Calculations on the reaction O-H* + MoCl5 → O-MoCl4* + HCl at a full inhibitor layer of (dimethylamino)dimethyl(3,3,3-trifluoropropyl)silane (bound by SiMe2(C2H4CF3)(NMe2) + H* → SiC5H10F3* + C2H7N; 2.1 per nm²), less one molecule per cell, on amorphous SiO2 with 4.1 OH per nm² (1.45 nm² cell, gas at 10 Pa) with transition-state theory on r2SCAN+rVV10 (remark: not checked against measurements; one patch of a glass that a learned potential made; the slab has a lower form; with estimated vibrations) yield an Ea(from adsorbed state, 400 °C) in the Arrhenius rate law of 0.84 eV, a log10 of the prefactor of the reaction from the adsorbed state in s⁻¹ at 400 °C of 13.2, a log10 of the rate constant from the adsorbed state in s⁻¹ at 400 °C of 6.9, a log10 of the reverse rate constant in s⁻¹ at 400 °C of 8.3 and a log10 of the reactive sticking probability at 400 °C of -4.3.
Calculations on the reaction [C8H17S]* + Mo(CO)6 → [C8H17S]Mo(CO)5* + CO at a full inhibitor layer of 1-octanethiol (bound by OctSH → C8H17S* + ½ H2; 5.6 per nm²), less one molecule per cell, on bare TiN(100) (1.78 nm² cell, gas at 10 Pa) with transition-state theory on rev-vdW-DF2//r2SCAN+rVV10 (remark: not checked against measurements; from a constrained structure, not a true saddle; its electronic state is in doubt; the reference layer relaxed to a lower form; with estimated vibrations) yield an Ea(from adsorbed state, 250 °C) in the Arrhenius rate law of 3.41 eV and a log10 of the rate constant from the adsorbed state in s⁻¹ at 250 °C of -22.2.
With transition-state theory on optB88-vdW//r2SCAN+rVV10, we obtain for the reaction Ru(PhEt)(Et-chd) → Ru(Et-chd)* + PhEt* (Ru(PhEt)(Et-chd) = (1-ethyl-1,4-cyclohexadiene)(ethylbenzene)ruthenium) at a full inhibitor layer of butanethiol (bound by BuSH → C4H9S* + ½ H2; 6.1 per nm²), less one molecule per cell, on bare copper(111) (at a gas pressure of 10 Pa, in a 1.48 nm² simulation cell) (remark: not checked against measurements; a surface atom is drawn up, over an unknown barrier; from a constrained structure, not a true saddle; the final products' energy is unknown; the inhibitors move aside, over an unknown barrier; with estimated vibrations) a lg(r_net / s⁻¹) per site, competing pathways excluded, T = 150 °C of -25.2, a lg(r_net / s⁻¹) per site, competing pathways excluded, T = 250 °C of -20.6 and a lg(r_net / s⁻¹) per site, competing pathways excluded, T = 350 °C of -17.5.
With rev-vdW-DF2//r2SCAN+rVV10, we obtain for the reaction O-H* + HfCp(NMe2)3 → O-Hf(C5H5)(NMe2)2* + HNMe2 (HfCp(NMe2)3 = (cyclopentadienyl)tris(dimethylamido)hafnium) at a full inhibitor layer of trimethoxy(phenyl)silane (bound by SiPh(OMe)3 + H* → SiC8H11O2* + CH4O; 2.5 per nm²) on non-crystalline HfO₂ with 6.7 surface OH groups per square nanometer (1.19 nm² supercell) (remark: not checked against measurements; a structure isn't fully relaxed; from a constrained structure, not a true saddle; one patch of a glass that a learned potential made) an energy of the transition state with respect to the separated reactants of 5.50 eV, an ETS − EIS, with the adsorbed state as initial state (IS) of 6.23 eV and a shift of the transition-state energy by the inhibitor, inhibited less uninhibited surface, each at its best site of 6.91 eV.
With transition-state theory on optB88-vdW//r2SCAN+rVV10, we obtain for the reaction [C4H10Si]* + Ru(tmm)(CO)3 → [C4H10Si]Ru(tmm)(CO)2* + CO (Ru(tmm)(CO)3 = tricarbonyl(trimethylenemethane)ruthenium) at a full inhibitor layer of butylsilane (bound by SiH3(nBu) → SiC4H10* + H2; 6.3 per nm²) on bare ruthenium(0001) (at a gas pressure of 10 Pa, in a 1.57 nm² simulation cell) (remark: not checked against measurements; from a constrained structure, not a true saddle; the reference layer relaxed to a lower form; with estimated vibrations) a log10 of the rate constant from the adsorbed state in s⁻¹ at 250 °C of -76.0.
With transition-state theory on r2SCAN+rVV10, we obtain for the reaction C5H14NSi* + H2 → SiMe3(NMe2) + H* at a full inhibitor layer of (dimethylamino)trimethylsilane (bound by SiMe3(NMe2) → SiC5H14N* + ½ H2; 2.0 per nm²) on bare tungsten(110) (at a gas pressure of 10 Pa, in a 1.48 nm² simulation cell) (remark: this method missed its lab check on layers' densities and losses; the loss may only thin the layer; the saddle may be that of another motion) a lg(r_net / s⁻¹) per site, competing pathways excluded, T = 150 °C of -5.7, a lg(r_net / s⁻¹) per site, competing pathways excluded, T = 250 °C of -1.5, a lg(r_net / s⁻¹) per site, competing pathways excluded, T = 350 °C of 0.7 and a lg(r_net / s⁻¹) per site, competing pathways excluded, T = 450 °C of 1.4.